Calculated properties

## monoclinic Ga<sub>2</sub>O<sub>3</sub>, Ga-site vanadium, charge +2, on the Ga site with 4 O at 1.84 to 1.87 Å, atom: Ga with 4 O at 1.82 to 1.93 Å, 3.1 Å from the defect
r2SCAN ΔSCF results
remark: such values missed their lab check, which had only other elements
ΔE<sub>B</sub>(Ga 2p) relative to the same site in the perfect lattice: 0.94 eV
ΔE<sub>B</sub>(Ga 2p) relative to the perfect-crystal Ga site average: 0.98 eV
initial-state term of ΔE<sub>B</sub>(Ga 2p) (defective minus perfect crystal, same site): 1.00 eV
screening contribution to the Ga 2p binding-energy shift with respect to the corresponding site in the pristine crystal: -0.06 eV

## amorphous InGaZnO<sub>4</sub> (a-InGaZnO<sub>4</sub>), Ga atom (neighbours O at 1.86, 1.90 and 1.90 Å; H at 1.54 Å; nearest metal Ga at 3.16 Å; 1.54 Å from the defect) at an O vacancy holding one H (charge -1; as H on metal; the missing O was bonded to 1 In and 2 Ga; nearest metals Ga at 1.5 Å, Zn at 1.6 Å, Zn at 2.3 Å, Ga at 2.5 Å and Ga at 3.0 Å)
r2SCAN ΔSCF results
remark: not checked against measurements; a learned potential made the glass; metals trap two of the electrons, and in HSE06 such forms are almost never as stable as charge +1; without the cell's charged background, about 0.2 eV higher per unit of positive charge
ΔBE(Ga 2p) relative to the Ga mean in the defect-free film: 0.16 eV

## amorphous Ga-Zn oxide (Ga:Zn = 5:1), nearest metal to an H on metal at interstitial H (charge -1)
LAK ΔSCF on r2SCAN geometries results
remark: not checked against measurements; a learned potential made the glass; without the cell's charged background, about 0.2 eV higher per unit of positive charge; some sites include a lasting rearrangement of the glass; most sites probably have a lower form
average Ga 2p chemical shift at 7 gallium sites from the mean gallium binding energy in the defect-free film: -0.22 eV
lower end of the range of Ga 2p binding-energy shifts ΔE<sub>b</sub> at 7 Ga sites (zero at the Ga mean of the film without defects): -0.66 eV
ΔBE(Ga 2p) relative to the Ga mean in the defect-free film (max of 7 Ga sites): 0.19 eV
mean core-level binding-energy shift ΔE<sub>B</sub> of Ga 2p (3 sites bonded to 3 O and 1 H, zero at the Ga average of the defect-free film): -0.02 eV
mean core-level binding-energy shift ΔE<sub>B</sub> of Ga 2p (3 sites bonded to 4 O and 1 H, zero at the Ga average of the defect-free film): -0.38 eV

## pseudomorphic Al0.25Ga0.75N on GaN(0001), Ga atom (bonded to 1 H at 1.83 Å and 4 N at 1.99 to 2.04 Å; bonded to the added H; 6.1 Å into the Al0.25Ga0.75N from the interface at the N face (000-1) of GaN) at interstitial H (charge -1; 5.4 Å into the Al0.25Ga0.75N from the interface at the N face (000-1) of GaN) in a stack
PBEsol ΔSCF on HSE06 geometries results
remark: atoms' shifts narrowly missed their lab check; one small model of the interface; the alloy is an ordered stand-in
Ga 2p core-level shift relative to the same atom in the defect-free structure: -0.68 eV
initial-state Ga 2p binding energy shift relative to the same atom in the defect-free structure: -0.64 eV
core-hole screening contribution to the Ga 2p shift with respect to the same atom in the absence of the defect: -0.04 eV

## amorphous oxide with a metal composition of In:Ga:Zn = 1:3:6, nearest metal to an H on metal at an O vacancy holding two H (charge 0)
HSE06 ΔSCF on r2SCAN geometries results
remark: not checked against measurements; a learned potential made the glass; some sites include a lasting rearrangement of the glass
average Ga 2p chemical shift at 4 gallium sites from the mean gallium binding energy in the defect-free film: 0.10 eV
lower end of the range of Ga 2p binding-energy shifts ΔE<sub>b</sub> at 4 Ga sites (zero at the Ga mean of the film without defects): -0.29 eV
ΔBE(Ga 2p) relative to the Ga mean in the defect-free film (max of 4 Ga sites): 0.52 eV
1σ width of the Ga 2p core-level shift (CLS) distribution for the 4 sites where that species is Ga: 0.33 eV

## wurtzite GaN (space group P63mc), Ge on Ga's site, charge +1, atom: Ga with 4 N at 1.93 to 1.99 Å, 3.2 Å from the defect
r2SCAN ΔSCF results
remark: such values missed their lab check, which had only other elements
Ga 2p core-level shift (CLS) referenced to the ideal bulk crystal: 0.49 eV
initial-state Ga 2p binding-energy shift with respect to the pristine crystal: 0.49 eV
final-state term of the Ga 2p CLS (referenced to the defect-free bulk): 0.00 eV

## SiO<sub>2</sub> layer on the (1-100) surface of GaN, Ga atom (bonded to 1 H at 1.52 Å and 3 N at 1.97 to 1.99 Å; 0.7 Å into the GaN from the interface) in a stack
HSE06 ΔSCF results
remark: atoms' shifts narrowly missed their lab check; one small model of the interface
Ga 2p XPS peak shift toward higher binding energy from the average position inside the GaN: -0.41 eV

## amorphous oxide with a metal composition of In:Ga:Zn = 1:2:1, Ga atom (neighbours O at 1.85, 1.86, 1.88 and 2.28 Å; H at 1.66 Å; nearest metal Ga at 2.87 Å; 1.66 Å from the defect) at an O vacancy holding two H (charge 0; as two H on metals; the missing O was bonded to 1 In, 2 Ga and 1 Zn; nearest metals Zn at 1.9 Å, Ga at 2.0 Å, In at 2.2 Å, Ga at 3.0 Å and Ga at 3.2 Å)
HSE06 ΔSCF on r2SCAN geometries results
remark: not checked against measurements; a learned potential made the glass; includes a lasting rearrangement of the glass
ΔBE(Ga 2p) relative to the Ga mean in the defect-free film: -0.25 eV

## amorphous In-Ga oxide (In:Ga = 3:1), Ga atom (neighbours O at 1.84, 1.84, 1.90 and 1.93 Å; nearest metal In at 3.03 Å), defect-free, quenched sample 3
r2SCAN ΔSCF results
remark: not checked against measurements; a learned potential made the glass
ΔBE(Ga 2p) relative to the Ga mean in the defect-free film: 0.30 eV

## amorphous indium-gallium oxide (1:5 In:Ga), Ga atom (neighbours O at 1.85, 1.86, 1.88 and 1.90 Å; nearest metal Ga at 2.77 Å; 3.15 Å from the defect) at an O vacancy (charge +2; the missing O was bonded to 3 Ga; nearest metals Ga at 2.1 Å, Ga at 2.6 Å, Ga at 2.7 Å, Ga at 3.1 Å and Ga at 3.4 Å)
LAK ΔSCF on r2SCAN geometries results
remark: not checked against measurements; a learned potential made the glass; includes a lasting rearrangement of the glass; without the cell's charged background, about 0.2 eV higher per unit of positive charge
ΔBE(Ga 2p) relative to the Ga mean in the defect-free film: 0.54 eV

## alpha-Al2O3 (space group R-3c), C on Al's site next to Ga on Al's site, charge +1, atom: Ga with 6 O at 1.81 to 2.35 Å, part of the defect
PBEsol ΔSCF on r2SCAN geometries results
remark: such values missed their lab check, which had only other elements
Ga 2p XPS chemical shift vs. Ga on the Al site (q = 0): 0.37 eV

## amorphous indium-gallium oxide (1:2 In:Ga), Ga atom (with a share of the trapped electrons; neighbours O at 1.87, 1.90 and 1.97 Å; nearest metal In at 2.75 Å; 1.62 Å from the defect) at an O vacancy (charge 0; the missing O was bonded to 2 In and 1 Ga; nearest metals Ga at 1.6 Å, In at 1.9 Å, In at 2.4 Å, Ga at 3.0 Å and Ga at 3.4 Å)
HSE06 ΔSCF on r2SCAN geometries results
remark: not checked against measurements; a learned potential made the glass
ΔBE(Ga 2p) relative to the Ga mean in the defect-free film: -0.34 eV

## amorphous In-Ga-Zn oxide (In:Ga:Zn = 1:4:1), Ga atom (neighbours O at 1.88, 1.95, 1.96 and 2.21 Å; H at 1.53 Å; nearest metal Ga at 3.05 Å; 1.53 Å from the defect) at an O vacancy holding two H (charge 0; as two H on metals; the missing O was bonded to 1 In and 2 Ga; nearest metals Ga at 2.1 Å, Ga at 2.4 Å, In at 2.5 Å, Ga at 2.9 Å and Ga at 3.3 Å)
r2SCAN ΔSCF results
remark: not checked against measurements; a learned potential made the glass
ΔBE(Ga 2p) relative to the Ga mean in the defect-free film: -0.53 eV

## amorphous oxide with a metal composition of In:Ga:Zn = 4:2:3, Ga atom (neighbours O at 1.84, 1.84, 1.86 and 1.89 Å; nearest metal In at 2.99 Å), undefected host, quenched structure no. 1
HSE06 ΔSCF on r2SCAN geometries results
remark: not checked against measurements; a learned potential made the glass
ΔBE(Ga 2p) relative to the Ga mean in the defect-free film: 0.13 eV

## amorphous In-Ga-Zn oxide (In:Ga:Zn = 2:1:3), Ga atom (with a share of the trapped electrons; neighbours O at 1.88, 1.94, 1.95 and 2.14 Å; nearest metal In at 2.80 Å; 1.66 Å from the defect) at an O vacancy (charge 0; the missing O was bonded to 1 In, 1 Ga and 2 Zn; nearest metals Ga at 1.7 Å, In at 1.9 Å, Zn at 2.0 Å, Zn at 2.6 Å and Ga at 2.8 Å)
LAK ΔSCF on r2SCAN geometries results
remark: not checked against measurements; a learned potential made the glass; it may ionize in a larger cell
ΔBE(Ga 2p) relative to the Ga mean in the defect-free film: -0.61 eV

## amorphous gallium-zinc oxide (1:1 Ga:Zn), Ga atom (with a share of the trapped electrons; neighbours O at 1.86, 1.87 and 1.88 Å; nearest metal Ga at 2.51 Å; 1.59 Å from the defect) at an O vacancy (charge 0; the missing O was bonded to 2 Ga and 2 Zn; nearest metals Ga at 1.4 Å, Ga at 1.6 Å, Zn at 2.3 Å, Zn at 2.8 Å and Zn at 2.9 Å)
r2SCAN ΔSCF results
remark: not checked against measurements; a learned potential made the glass
ΔBE(Ga 2p) relative to the Ga mean in the defect-free film: -0.44 eV